{"formula": "amorphous SiO2 with 4.1 OH per nm²", "case": "reaction O-H* + O-Si(nPr)(OMe)2* → (O)2Si(nPr)(OMe)* + MeOH (later ligand exchange; following O-H* + Si(nPr)(OMe)3 → O-Si(nPr)(OMe)2* + MeOH; the grafted Si is bonded to one O of the surface), 1.45 nm² cell", "xc": "ωB97M-V//r2SCAN+rVV10 with a CCSD(T) cluster correction", "remark": "not checked against measurements; one patch of a glass that a learned potential made", "ΔE_rxn (separated products) [eV]": 0.67, "E_rxn, adsorbed final state, no desorption [eV]": 0.34, "ΔE_des of the gaseous product [eV]": 0.34}
{"formula": "180° domain wall of (110) orientation in HfO2 in its polar orthorhombic Pca2_1 structure", "case": "with the tetragonal pattern reversed and the polar layers in register", "xc": "DFT-r2SCAN", "remark": "not checked against measurements", "domain wall energy per unit area [mJ/m²]": 184.7, "domain-wall migration barrier for a one-step shift of the whole wall, with O staying in its cation tetrahedron [mJ/m²]": 616.2, "ΔP across the wall (O staying in its cation tetrahedron) [μC/cm2]": 104.2}
{"formula": "amorphous SiBCN with 8% H (modelled as Si28B24N54C8H10)", "case": "reaction Si-N + NH3 → Si-NH2 + H-N of one molecule with one Si-N bond, at one 1.71 Å bond picked for a low transition state, with the attacked Si bonded to 2 N and 1 C, and the leaving N to 3 Si at angles of 112° and 114° to the bond, in the product", "xc": "r2SCAN+rVV10", "remark": "the glass is a bond-switching model; the attacked bond doesn't fully break", "Bader charge on the attacked Si atom [e]": 2.96, "leaving N Bader charge [e]": -1.98, "atoms-in-molecules (AIM) net charge of the molecule's nitrogen [e]": -1.67, "AIM charge on the hydrogen atom being transferred [e]": 0.43}
{"formula": "bare Ru(0001)", "case": "acetone adsorbed, 1.01 nm² cell, gas at 10 Pa", "xc": "transition-state theory on rev-vdW-DF2//r2SCAN+rVV10", "remark": "this method missed its lab check on desorption", "log10 of the equilibrium fractional coverage by the intact molecule at 250 °C, ignoring reactions": -4.3}
{"formula": "gas-phase dissociation In(CH2SiMe3)Cl2⁻ → In(CH2SiMe3)Cl⁻ + Cl", "xc": "ωB97M-V//ωB97X-D3(BJ)", "remark": "not checked against measurements", "0 K dissociation energy [eV]": 3.39}
{"formula": "SiH2F(ads) → SiH2(ads) + F(ads) on Ti5Si3(0001) with mixed Si/Ti termination", "xc": "r2SCAN+rVV10//rev-vdW-DF2", "remark": "not checked against measurements; run without spin, with rev-vdW-DF2's change with spin added; the program warned about an electronic state", "reaction energy with each species adsorbed separately [eV]": -0.79}
{"formula": "separation of gas-phase Ru(NH3) into neutral Ru and NH3 fragments", "xc": "ωB97M-V//ωB97X-D3(BJ)", "remark": "not checked against measurements; a ground state's spin is unsure; an atom's spin-orbit lowering may be too small", "BDE at 0 K [eV]": 0.41}
{"formula": "aqueous cleavage of the Ga-O bond of Ga(OH)2(H2O)-OZn(OH)(H2O)2 (a cluster model of an oxide of In, Ga, Zn or Sn, such as IGZO or ITO) by water", "case": "3 extra explicit H2O, pure water, hydrolysis reaction", "xc": "r2SCAN-D4/SMD//B3LYP-D4", "remark": "this method missed its lab check; includes the metal's uptake of water; the metal may hold too few waters; forms with a further bridge, which can be much lower, were left out", "ΔG of the reactant complex vs. separated reactants (25 °C) [kJ/mol]": -14.1, "Gibbs free energy of activation for Ga–O bond cleavage at 25 °C relative to the separated reactants [kJ/mol]": 31.9, "free energy of the product complex with respect to the isolated reactants at 25 °C [kJ/mol]": -11.2}
{"formula": "acetone adsorbed on Si0.5Ge0.5(100)-(2×1), with one H on each dimer atom", "case": "adsorbed without dissociation, 0.82/nm²", "xc": "r2SCAN+rVV10", "remark": "one random arrangement of the alloy; at best metastable, as a reacted form is lower in r2SCAN+rVV10", "slab deformation energy [eV]": 0.01, "deformation energy of the adsorbate [eV]": 0.01, "interaction energy between the deformed adsorbate and the deformed surface [eV]": -0.39, "E_c^nl contribution to E_ads [eV]": -0.23}
{"formula": "ordered Ga0.125Al0.875N", "sg": "Cm, No. 8", "case": "Ta at the Ga position, ordered phase of the alloy", "xc": "r2SCAN with HSE06 band edges", "remark": "spin-orbit coupling matters here, and is left out; less sure for a partly filled d or f shell; the host's gap may be too narrow", "transition level ε(2+/1+) measured from the VBM [eV]": 3.40, "transition level ε(2+/1+) measured down from the CBM [eV]": 1.83, "transition level ε(1+/0) measured from the VBM [eV]": 4.08, "transition level ε(1+/0) measured down from the CBM [eV]": 1.15, "transition level ε(0/1−) measured from the VBM [eV]": 5.09, "transition level ε(0/1−) measured down from the CBM [eV]": 0.14}
{"formula": "wurtzite GaN with Zn on 16.7% of the cation sites and Zr on 16.7% of the cation sites", "case": "(0001) film at 0% biaxial strain, one quasi-random Ga32Zn8Zr8N48 cell", "xc": "r2SCAN+rVV10", "effective CN of Ga": 3.9, "mean bond distance of Ga to its bonded neighbours [Å]": 1.952, "effective CN of Zn": 3.9, "mean bond distance of Zn to its bonded neighbours [Å]": 2.034, "effective CN of Zr": 4.0, "mean bond distance of Zr to its bonded neighbours [Å]": 2.065}
{"formula": "4-layer stack of BN in Ab Bc Ca Ab stacking", "case": "stacking listed bottom to top, anions in uppercase, symmetric dual-gate doping, electronic temperature 300 K, fixed atomic positions", "xc": "rev-vdW-DF2", "remark": "not checked against measurements", "fraction of carriers in layer 3 from the bottom at a hole density of 1×10¹³ cm⁻²": 0.03, "fraction of carriers in layer 4 from the bottom at a hole density of 1×10¹³ cm⁻²": 0.01, "fraction of carriers in layer 1 from the bottom at a hole density of 0.3×10¹³ cm⁻²": 0.90, "fraction of carriers in layer 2 from the bottom at a hole density of 0.3×10¹³ cm⁻²": 0.09, "fraction of carriers in layer 3 from the bottom at a hole density of 0.3×10¹³ cm⁻²": 0.01, "fraction of carriers in layer 4 from the bottom at a hole density of 0.3×10¹³ cm⁻²": 0.00}
{"formula": "the gas-phase reaction AlCl3(AsH3) → AlCl3 + AsH3", "xc": "a collision-limit estimate on CCSD(T)//PBE0-D3(BJ)", "remark": "not checked against measurements", "log10(k∞,max/s⁻¹) at 200 °C": 10.7, "log10(k∞,max/s⁻¹) at 300 °C": 11.8, "log10(k∞,max/s⁻¹) at 400 °C": 12.6}
{"formula": "amorphous indium gallium zinc oxide with an atomic ratio of In:Ga:Zn = 1:2:1", "case": "Ga atom (bonded to 5 O; 3.52 Å from the defect) at interstitial H (charge +1; as a hydroxyl; nearest metals Ga at 2.5 Å, Ga at 2.5 Å, In at 2.6 Å, Ga at 2.9 Å and Ga at 3.3 Å)", "xc": "LAK on r2SCAN geometries", "remark": "such values missed their lab check; a learned potential made the glass; the sign means little, as η is near 1", "⁷¹Ga quadrupolar coupling constant C_Q [MHz]": -9.9}
{"formula": "one Rh atom on free-standing monolayer h-BN with a six-atom hole (one ring) whose 6 rim atoms each carry one H", "xc": "rev-vdW-DF2 on r2SCAN+rVV10 geometries", "remark": "the same calculation in r2SCAN+rVV10 missed its lab check", "−ΔE_ads at the most stable site, relative to the free atom [eV]": 2.29, "ΔE_TS for atom permeation, referenced to the gas-phase atom [eV]": -1.47, "energy relative to an adatom on the pristine sheet at its deepest site [eV]": -0.96, "energy relative to an adatom on the pristine sheet at the transition state for passing through [eV]": -0.14}
{"formula": "amorphous indium gallium zinc oxide with an atomic ratio of In:Ga:Zn = 1:1:4", "case": "Ga atom (bonded to 4 O at 1.82 to 1.93 Å), pristine structure from quench run 3", "xc": "LAK on r2SCAN geometries", "remark": "such values missed their lab check; a learned potential made the glass", "⁷¹Ga quadrupolar coupling constant C_Q [MHz]": 13.1}
{"formula": "bare (110) face of molybdenum", "case": "reaction MoO2Cl2 → MoO2Cl* + Cl* at a full inhibitor layer of ethanol (bound by EtOH → C2H5O* + ½ H2; 5.9 per nm²), at a gas pressure of 10 Pa, in a 1.54 nm² simulation cell", "xc": "transition-state theory on optB88-vdW//r2SCAN+rVV10", "remark": "not checked against measurements; from a constrained structure, not a true saddle; the inhibitors move aside, over an unknown barrier; the top may be a constrained point on the way into the layer; with estimated vibrations", "lg(k_rev/s⁻¹), T = 400 °C": 0.4, "log10 of the reaction probability per impingement at T = 400 °C": -0.3}
{"formula": "wurtzite Al0.67Sc0.33N co-doped with Zn (2.08% of cation sites) and Hf (2.08% of cation sites)", "case": "zero stress, one Al30Sc16HfZnN48 special quasirandom structure (SQS)", "xc": "r2SCAN+rVV10", "remark": "this method missed its lab check", "electromechanical coupling coefficient k_t² [%]": 22.1}
{"formula": "Ti(NH3)Cl3(a) → TiCl3(a) + NH3(a), TiN(100), N/Ti termination", "xc": "harmonic transition-state theory on optB88-vdW//rev-vdW-DF2", "remark": "the same calculation in rev-vdW-DF2 missed its lab check on barriers", "log10 of the forward rate constant in s⁻¹ at 200 °C": 6.5, "log10 of the forward rate constant in s⁻¹ at 300 °C": 7.8, "log10 of the forward rate constant in s⁻¹ at 400 °C": 8.8}
{"formula": "interstitial O in amorphous InGaZnO4", "case": "at a site where it rests at charge 0 as a peroxide ion, with O bonded to Ga at 1.91 Å, In at 2.63 Å, and O bonded to In at 2.17 Å, In at 2.24 Å", "xc": "HSE06 (relaxed in HSE06)", "remark": "a learned potential made the glass; not checked against measurements, and a related check on crystals missed; the RPA puts such levels lower in energy; one site in one model; includes a lasting rearrangement of the glass", "transition level ε(0/2−) measured down from the CBM [eV]": 1.05}
{"formula": "aqueous cleavage of the Si-O bond of Si(OH)3-OPO(OH)2 (a cluster model of phosphosilicate glass) by water (helped by H3PO4)", "case": "explicit solvation by 3 further H2O, 1 mol dm⁻³ etchant, by an associative mechanism", "xc": "LC-ωPBE-D3(BJ)/SMD//B3LYP-D4", "remark": "this method missed its lab check", "ΔG of the reactant complex vs. separated reactants (25 °C) [kJ/mol]": -13.1, "first transition-state free energy referenced to the reactants at infinite separation (silicon–oxygen bond formation, 25 °C) [kJ/mol]": 34.1, "free energy of intermediate 1 (adduct) at 25 °C with respect to the separated reactants [kJ/mol]": 16.6, "ΔG(IM2) relative to isolated reactants (adduct, T = 25 °C) [kJ/mol]": 26.4, "TS3 free energy vs. free reactants (Si-O bond rupture, 25 °C) [kJ/mol]": 31.3, "free energy of the product complex with respect to the isolated reactants at 25 °C [kJ/mol]": 1.0}
{"formula": "gas-phase dissociative ionization e⁻ + IrMe(CO)4 → Ir(CO)4⁺ + CH3 + 2 e⁻", "xc": "ωB97M-V//ωB97X-D3(BJ)", "remark": "not checked against measurements", "thermochemical threshold at 0 K [eV]": 9.05}
{"formula": "diamond-cubic Ge", "sg": "Fd-3m", "case": "vacancy of Ge next to a vacancy of Ge, at the measured lattice, charge -2, spin 1, about C2h symmetry, nucleus: Ge with 4 Ge at 2.45 to 2.52 Å, 2.52 Å from the atom with the most spin, mean of 4 alike", "xc": "DD-PBE0 on HSE06 geometries", "remark": "the ground state is unsure; probably depends on the cell's size", "local spin population from Voronoi analysis [electrons]": 0.039}
{"formula": "gas-phase reaction Mo(C6H6)(CO)3 → Mo(C6H6)(CO)2 + CO", "xc": "a collision-limit estimate on CCSD(T)//PBE0-D3(BJ) with Lindemann falloff", "remark": "not checked against measurements", "log10(k_max / s⁻¹) at 300 °C in 100 Pa N2, with k_max an upper bound on the rate constant": -0.7}